At the GFN1-xTB (tight binding) level, Ti8C5 (space group R-3m) shows a volume of 11.8 Å³ per atom.